Calculated properties

An In atom (bonded to 5 O; to 6 O without the defect; 2.69 Å from the defect) at an O vacancy (charge +2; the missing O was bonded to 3 In and 1 Zn; nearest metals Zn at 2.1 Å, In at 2.4 Å, In at 2.6 Å, In at 2.7 Å and Zn at 2.8 Å) in non-crystalline In-Zn oxide of metal composition In:Zn = 1:1 was studied in LAK on r2SCAN geometries (remark: such values missed their lab check, which had only other elements; a learned potential made the glass; the sign means little, as η is near 1), where its quadrupole coupling C_Q of ¹¹⁵In equals -166 MHz.
Within PBEsol ΔSCF on r2SCAN+rVV10 geometries, an Al atom (bonded to 2 H and N, and to O of the surface) of intact adsorbed AlH3(NMe3) on Ru(0001), with a quarter layer of O in hcp hollows (2×2) (coverage 0.99 per nm²) (remark: not checked against measurements; at best metastable, as a reacted form is lower) is found to have a core-level Al 2p3/2 binding-energy shift (relative to Al bonded to 3 H and N in gaseous AlH3(NMe3), after adding the adsorbate-free surface's work function) of -0.32 eV.
Interstitial O diffusion in iridium monosilicide (IrSi) (Pnma) was studied in PBEsol on rescaled r2SCAN geometries (remark: not checked against measurements; one hop wasn't confirmed by a DFT saddle, so a barrier may be higher), where its migration barrier for diffusion in three dimensions (without zero-point energy) equals 1.26 eV and its migration barrier for diffusion in three dimensions (with zero-point energy from r2SCAN) equals 1.22 eV.
Within ωB97M-V//r2SCAN+rVV10, Cl2 adsorbed on Ge(100)-(2×1), with one Cl on each dimer atom (coverage 0.78 per nm², intact) (remark: not checked against measurements; at best metastable, as a reacted form is lower in r2SCAN+rVV10) is found to have an adsorption energy (negative if bound) of -0.18 eV.
Within r2SCAN+rVV10, FE Hf0.5Zr0.5O2(001) (Pca2_1) between Si-terminated CoSi2(001) plates with no voltage across them (8 cation planes thick, ordered alloy, fluorite-type CoSi2 strained to fit the film, abrupt single-domain model, polarization counted from cubic fluorite, with 1 O removed for each outermost cation at its top interface, polarized away from the top interface) (remark: the same calculation in HSE06 missed its lab check; the electrode is strained by up to 5.1%) is found to have an electron barrier (interface that the polarization points away from) of 1.53 eV, an electron barrier (interface that the polarization points toward) of 1.53 eV, a hole barrier (interface that the polarization points away from) of 3.07 eV and a hole barrier (interface that the polarization points toward) of 3.08 eV.
Within harmonic transition-state theory on optB88-vdW//rev-vdW-DF2, the carbon-depositing step CH2C* → CH2* + C* on the (211) face of rhodium (remark: the same calculation in rev-vdW-DF2 missed its lab check on barriers) is found to have a log10 of the forward rate constant in s⁻¹ (200 °C) of -1.0, a log10 of the forward rate constant in s⁻¹ (300 °C) of 1.5, a log10 of the forward rate constant in s⁻¹ (400 °C) of 3.2 and a log10 of the backward rate constant in s⁻¹ (300 °C, per site at unit coverages) of 1.3.
(cyclopentadienyl)trimethoxohafnium adsorbed on bare Mo(110) (1.12 nm² cell) was studied in r2SCAN+rVV10, where its change in the cell's dipole moment on adsorption (positive if its positive end points outward) equals 0.69 e Å, its change in work function on adsorption equals -1.14 eV, its zero-point correction to the adsorption energy equals 0.05 eV and its harmonic entropy of adsorption (250 °C, 1 bar) equals -291 J/(mol K).
Within RPBE on rescaled rev-vdW-DF2 geometries, Si-terminated C54-TiSi2(111) with subsurface interstitial F (axes a < b < c, the most weakly bound atom of an adsorbed layer of 4.4 F atoms/nm² (3 per cell), with the others left on the surface, most stable site 2.15 to 4.3 Å deep) (remark: the same calculation in rev-vdW-DF2 missed its lab check on pure metals; the clean surface is partly reconstructed; reference state: metastable, as a structure with another adatom moved lies lower) is found to have an energy relative to F on the surface of 3.17 eV.
Within a collision-limit estimate on ωB97M-V//PBE0-D3(BJ), the gas-phase reaction InH2(NMe2) → InH(NMe2) + H (remark: not checked against measurements) is found to have a log10 of an upper bound on the high-pressure rate constant in s⁻¹ (200 °C) of -16.8, a log10 of an upper bound on the high-pressure rate constant in s⁻¹ (300 °C) of -10.9 and a log10 of an upper bound on the high-pressure rate constant in s⁻¹ (400 °C) of -6.8.
Within rev-vdW-DF2, the SiCl3N(CH3)2* → N(CH3)2* + SiCl3* step on the Si-terminated PtSi(011) surface, indexed with b < a < c (remark: this method missed its lab check) is found to have an activation barrier from the adsorbed reactant of 0.59 eV and an energy of the transition state relative to the gas-phase reactant of -0.31 eV.
Within scalar-relativistic r2SCAN, an isolated pair of neutral F and S atoms (lowest electronic state found, the interaction energy over the bare nuclei's repulsion) (remark: not checked against measurements) is found to have a screening function (0.1 Å apart) of 0.517, a screening function (0.125 Å apart) of 0.454, a screening function (0.15 Å apart) of 0.402, a screening function (0.2 Å apart) of 0.319, a screening function (0.25 Å apart) of 0.252 and a screening function (0.3 Å apart) of 0.200.
HCl adsorbed on F-terminated Si(100)-(2×1) with one F per dimer atom (associative (non-dissociative) adsorption at 0.85 nm⁻²) was studied in RPBE-D3//r2SCAN+rVV10 (remark: not checked against measurements), where its adsorption energy (negative if bound) equals -0.10 eV.
Within GGA-PBEsol, Pca2₁ ZrO2 with La on 6.25% and Ta on 6.25% of the cation sites (stress-free, one Zr28La2Ta2O64 SQS, most favourable unconstrained ferroelectric reversal path identified in a cell of 32 f.u.) (remark: not checked against measurements; its saddle is one of uniform reversal) is found to have a switching barrier of 23.2 meV per formula unit.
Within LAK, AlSn3Zr5 (P63/mcm) (after r2SCAN structural relaxation) is found to have a mean Fermi velocity of 3.51 ×10⁵ m/s.
Within rev-vdW-DF2, an ordered monolayer of the thiol C18H38S (R-SH → RS* + H*, R = octadecyl, H* on a surface anion) on clean (101) facet of anatase-phase TiO2 (3.45 × 10¹⁴ molecules/cm², 2 per cell) (remark: protons moved, so the layer isn't quite the equation's product) is found to have a number of gauche bonds in the tails of 0 per cell, a mean number of bonds to the surface of 1 per molecule and a mean bond length from the molecule's S to the surface's Ti of 2.77 Å.
Within r2SCAN-D4//PBE0-D3(BJ), the gas-phase reaction Cr(CO)5(PF3) → Cr(CO)5 + PF3 (remark: this method missed its lab check) is found to have a bond dissociation enthalpy at 298 K of 172.5 kJ/mol.